r²SCAN run on Mg₂PdSn₂, (101) thin film, about 9 Å thick (on the ordered crystal's own axes), with Zn for the outermost Mg finished: electronic density of states near the Fermi level (within about 0.2 eV) = 0.204 states/eV per atom
TM run on tetragonal GaGe₂Bi(110) slab [I4̄2d, No. 122], 6.4 Å film (remark: doubtful) finished: electronic density of states near the Fermi level (within about 0.2 eV) = 0.341 states/eV per atom
r2SCAN+D3(BJ) run on tetragonal MgIr₈(110) slab [I4/mmm, No. 139], 11.5 Å film finished: electronic density of states near the Fermi level (within about 0.2 eV) = 1.048 states/eV per atom
PBEsol run on β-ZrSi(100) slab [Cmcm, No. 63], 5.6 Å film finished: electronic density of states near the Fermi level (within about 0.2 eV) = 0.750 states/eV per atom
LDA run on hexagonal Ti₄InC₂P(112̄0) slab [P6̄m2, No. 187], 4.7 Å film finished: electronic density of states near the Fermi level (within about 0.2 eV) = 0.716 states/eV per atom
AM05 run on orthorhombic Ti₂ZnGe₃(010) slab [Amm2, No. 38], 5.5 Å film (remark: doubtful: the cells may differ in a second way, such as a distortion that only some of them made, so their differences needn't come from the stated change) finished: electronic density of states near the Fermi level (within about 0.2 eV) = 1.046 states/eV per atom
r2SCAN+D3(BJ)+SOC run on monoclinic La₅Ag₄ [C2/m, No. 12] finished: electronic density of states near the Fermi level (within about 0.2 eV) = 1.158 states/eV per atom
r²SCAN run on rhombohedral Y₂SbTe(112̄0) slab [R3̄m, No. 166], 4.3 Å film finished: electronic density of states near the Fermi level (within about 0.2 eV) = 0.721 states/eV per atom
PBEsol run on HfZrN2 [P-6m2], (11-20) surface, 7.9 Å film finished: electronic density of states near the Fermi level (within about 0.2 eV) = 0.544 states/eV per atom
PBEsol+SOC run on tetragonal MgMnSi(100) slab [P4/nmm, No. 129], 3.8 Å film finished: electronic density of states near the Fermi level (within about 0.2 eV) = 0.785 states/eV per atom, largest local spin magnetic moment μ_spin = 2.734 μ_B, highest atom-resolved orbital moment mL in absolute value = 0.021 μ_B
OFR2 run on tetragonal TaRu₃Ge₂ [P4/mmm, No. 123] finished: electronic density of states near the Fermi level (within about 0.2 eV) = 0.569 states/eV per atom
SG4 run on hexagonal Ti₆GeSi₂(101̄0) slab [P6̄2m, No. 189], 5.9 Å film finished: electronic density of states near the Fermi level (within about 0.2 eV) = 1.674 states/eV per atom
LDA run on tetragonal LaNiGeN(100) slab [P4/nmm, No. 129], 7.6 Å film finished: electronic density of states near the Fermi level (within about 0.2 eV) = 0.561 states/eV per atom
PBEsol run on tetragonal U₂Ni₂Sn(100) slab [P4/mbm, No. 127], 10.0 Å film finished: electronic density of states near the Fermi level (within about 0.2 eV) = 1.826 states/eV per atom, near-EF spin polarization = 44.86 %, largest local spin magnetic moment μ_spin = 1.179 μ_B
HISS run on trigonal Nb₂Se₃ [P3m1, No. 156], two-dimensional crystal, 2 layers finished: electronic density of states near the Fermi level (within about 0.2 eV) = 0.332 states/eV per atom
HSE06 run on orthorhombic LaYPt₂(010) slab [Amm2, No. 38], 3.8 Å film finished: electronic density of states near the Fermi level (within about 0.2 eV) = 0.527 states/eV per atom
HSE06 run on hexagonal NbRuGe [P6̄m2, No. 187] finished: electronic density of states near the Fermi level (within about 0.2 eV) = 0.366 states/eV per atom, average Fermi velocity = 7.428 10⁵ m/s
PBEsol run on cubic ordered Ba₀.₅Sr₀.₂₅Ca₀.₂₅(110) slab [F4̄3m, No. 216], 9.9 Å film (remark: doubtful) finished: electronic density of states near the Fermi level (within about 0.2 eV) = 1.420 states/eV per atom
HISS run on IrCo₂Ni, (112̄0) thin film, about 8 Å thick, with Rh for the outermost Co finished: electronic density of states near the Fermi level (within about 0.2 eV) = 0.170 states/eV per atom, near-EF spin polarization = 40.42 %, largest local spin magnetic moment μ_spin = 2.334 μ_B
SG4 run on hexagonal Mg₄IrPtAl₂(112̄0) slab [P6̄m2, No. 187], 8.6 Å film finished: electronic density of states near the Fermi level (within about 0.2 eV) = 0.579 states/eV per atom
EV93 run on orthorhombic LaY₄P₅(001) slab [Immm, No. 71], 10.0 Å film finished: electronic density of states near the Fermi level (within about 0.2 eV) = 0.218 states/eV per atom
PBEsol run on cubic Sr₂Ca₆Ir(111) slab [Fm3̄m, No. 225], 6.5 Å film (remark: doubtful) finished: electronic density of states near the Fermi level (within about 0.2 eV) = 0.808 states/eV per atom
PBEsol run on hexagonal TiNi₆Ge₆(101̄1) slab [P6/mmm, No. 191], 7.5 Å film finished: electronic density of states near the Fermi level (within about 0.2 eV) = 0.828 states/eV per atom, largest local spin magnetic moment μ_spin = 0.000 μ_B
r²SCAN run on tetragonal RuIr₂Cu₂Al₄(100) slab [I4̄m2, No. 119], 6.1 Å film finished: electronic density of states near the Fermi level (within about 0.2 eV) = 0.526 states/eV per atom
r²SCAN run on NiSi2, (311) film, about 15 Å thick, with Sn for the outermost Si finished: electronic density of states near the Fermi level (within about 0.2 eV) = 0.179 states/eV per atom
WC run on hexagonal BaAuO₂(112̄0) slab [P6₃/mmc, No. 194], 10.5 Å film (remark: doubtful: a missing or small moment may come from starting with too little spin, or none) finished: electronic density of states near the Fermi level (within about 0.2 eV) = 1.561 states/eV per atom
r²SCAN run on tetragonal NiCu₂Al [I4̄m2, No. 119] finished: electronic density of states near the Fermi level (within about 0.2 eV) = 0.418 states/eV per atom, average Fermi velocity = 6.768 10⁵ m/s
mBEEF run on tetragonal TiRh₂Al [I4/mmm, No. 139] finished: electronic density of states near the Fermi level (within about 0.2 eV) = 0.315 states/eV per atom, average Fermi velocity = 5.494 10⁵ m/s
r2SCAN+SOC run on tetragonal La₃Cu(110) slab [P4/mmm, No. 123], 10.3 Å film finished: electronic density of states near the Fermi level (within about 0.2 eV) = 1.227 states/eV per atom
PBEsol run on hexagonal LaPtPdIn(112̄0) slab [P6̄m2, No. 187], 11.5 Å film (remark: doubtful) finished: electronic density of states near the Fermi level (within about 0.2 eV) = 0.498 states/eV per atom
rMS-RPBEl run on hexagonal Y₃CoAl₃Sn₂(101̄0) slab [P6̄2m, No. 189], 6.2 Å film (remark: doubtful) finished: electronic density of states near the Fermi level (within about 0.2 eV) = 0.695 states/eV per atom
PBEsol run on hexagonal RuRh₃(0001) slab [P6₃/mmc, No. 194], 6.5 Å film (remark: doubtful) finished: electronic density of states near the Fermi level (within about 0.2 eV) = 1.941 states/eV per atom